Simulation summary

Compound; Symmetry; System; Theory; Remark; Frequency below which phonons contribute 50% of κ_L [THz]; Cutoff phonon mean free path for 50% accumulation of κ_lat [nm]
4H-carborundum; P6₃mc; silicon-site iron (Fe_Si), 4H, Si h-site, charge state 0, defect density 1e20 cm-3, 300 K, BTE-RTA; HSE06 (partly with r²SCAN force constants) + T-matrix and Boltzmann transport; "the same calculation in r2SCAN missed its lab check; from a small supercell, whose images affect the defect strongly"; 3.5; 1200